formula	case	theory	remark	mean bond length of O [Å]
3.12 cat.% Al + 3.12 cat.% Sc co-doped tetragonal HfO2 (P42/nmc) with compensating O vacancies on 1.56% of O sites	stress-free, one quasi-random Hf30AlScO63 cell	r²SCAN+rVV10	the tetragonal cell is distorted, and is tetragonal only on average	2.117